Crystal & Space group & Theory & Result \\
\hline
IrCoYSi$_{2}$ & I-4m2, No. 119 & r²SCAN & minimum Co–Si interatomic distance 2.34 angstrom; minimum Ir–Si interatomic distance 2.34 angstrom; minimum Y–Si interatomic distance 3.06 angstrom \\
InPtCoTi & F-43m, No. 216 & r²SCAN & occupation n_5s per In atom 1.2; DOS-weighted average of E − E$_{F}$ over occupied In 5s states -7.11 eV; occupation n_5p per In atom 2.7; DOS-weighted average of E − E$_{F}$ over occupied In 5p states -3.77 eV \\